DFT results

triclinic C$_{24}$H$_{20}$ClNO$_{2}$Te$_{2}$ (#2) by r2SCAN+D3(BJ) => incompressibility 8 GPa
CuInSnTe4 (I-4) by MACE-MPA-0 (machine-learned potential) => incompressibility 26 GPa
Cu2ZnSi2 (C2/m) by GGA-PBEsol => incompressibility 115 GPa
Ba4SSe3 (R-3m) by r2SCAN meta-GGA => incompressibility 40 GPa
cubic CuV$_{7}$ (#229) by PET-OMAD-S (machine-learned potential) => incompressibility 170 GPa
tetragonal CuNi$_{2}$Sb (#123) by GGA-PBEsol => incompressibility 169 GPa
CsLiHgTe2 (I-4m2) by r2SCAN meta-GGA => incompressibility 20 GPa
rhombohedral RbRhS$_{2}$ (#166) by r2SCAN meta-GGA => incompressibility 71 GPa
cubic CaHgKSb (#215) by PET-OMat-S+D3(BJ) (machine-learned potential) => incompressibility 27 GPa
LuCuCdAs2 (P3m1) by PET-MAD-S 1.6 (machine-learned potential) => incompressibility 66 GPa
orthorhombic CoNi$_{5}$Pd$_{2}$ (#65) by EAM (force field) => incompressibility 160 GPa
monoclinic Al$_{2}$Co$_{3}$Pt (#8) by EAM (force field) (remark: doubtful: it relaxed to a cell whose proportions differ from the given one's by over 8%) => incompressibility 152 GPa
hexagonal BaNi$_{2}$Rh$_{3}$ (#191) by r2SCAN meta-GGA => incompressibility 144 GPa
cubic TCNE (#221) by HSE06+D3(BJ) => incompressibility 416 GPa
monoclinic C$_{4}$HfW$_{2}$Zr (#10) by PET-OMAD-S (machine-learned potential) => incompressibility 283 GPa
monoclinic CdCs$_{4}$Ge$_{2}$Mg (#12), in the unit cell of Cs$_{4}$MgCdPb$_{2}$ by GGA-PBEsol => incompressibility 6 GPa
rhombohedral Al$_{2}$Au$_{2}$Li$_{2}$Sr (#166) by PET-OMat-S (machine-learned potential) => incompressibility 42 GPa
orthorhombic CoTaTi$_{2}$ (#40) by SevenNet-0 (machine-learned potential) => incompressibility 171 GPa
monoclinic AgCo$_{2}$Pd (#11) by PET-OMat-S (machine-learned potential) => incompressibility 138 GPa
tetragonal GeMgNa$_{2}$S$_{4}$ (#121) by PET-MAD-S 1.6 (machine-learned potential) => incompressibility 34 GPa
tetragonal Al$_{2}$In (#139) by MACE-MPA-0 (machine-learned potential) => incompressibility 48 GPa
orthorhombic HgMg$_{2}$SSe$_{2}$ (#36) by r2SCAN meta-GGA => incompressibility 53 GPa
tetragonal FH$_{5}$Rb$_{2}$Sn (#107) by AM05 => incompressibility 14 GPa
Ru2Co3PtAl6 (P4/mmm) by r2SCAN meta-GGA => incompressibility 199 GPa